Calculated properties

Within SevenNet-0 (machine-learned potential), Ba2TiPbO6 [P4/mmm] is found to have a min. optical phonon freq. at Γ (imag. as negative) of -324.9 cm⁻¹.